{"formula": "cubic AgFeCr4Se8", "sg": "F-43m, No. 216", "case": "temperature: 600 K", "xc": "DFT-r2SCAN", "phononic part of the thermal conductivity [W/m·K]": 2.6, "monoisotopic lattice thermal conductivity [W/m·K]": 2.6, "lattice thermal conductivity κ_L for 100 nm grains [W/m·K]": 1.6, "lattice thermal diffusivity α_L [mm²/s]": 1.3, "isochoric volumetric heat capacity [MJ/(m³ K)]": 1.92, "anharmonic phonon linewidth as a percentage of phonon frequency (weighted by heat capacity)": 2.4}
{"formula": "monoclinic LiBaB3S6", "sg": "Cc, No. 9", "xc": "DFT-r2SCAN", "max. thickness-shear k² [%]": 0.8, "maximum effective transverse piezoelectric stress constant of a clamped thin film [C/m²]": 0.15, "maximum energy harvesting figure of merit [GPa]": 0.34}
{"formula": "hexagonal Zr2N2Se", "sg": "P63/mmc, No. 194", "case": "temperature: 300 K", "xc": "DFT-r2SCAN", "cutoff frequency for 50% of the phonon heat transport in 100 nm grains [1/cm]": 121, "cutoff frequency for 90% of the phonon heat transport in 100 nm grains [1/cm]": 221}
{"formula": "orthorhombic ordered Hg0.5Cd0.5S", "sg": "Pna21, No. 33", "xc": "r2SCAN+rVV10", "vibrational Helmholtz energy A_vib at 50 K [meV/atom]": 28, "vibrational Helmholtz energy A_vib at 100 K [meV/atom]": 20, "vibrational Helmholtz energy A_vib at 200 K [meV/atom]": -6, "vibrational Helmholtz energy A_vib at 298 K [meV/atom]": -43, "vibrational Helmholtz energy A_vib at 600 K [meV/atom]": -199, "vibrational Helmholtz energy A_vib at 1000 K [meV/atom]": -465}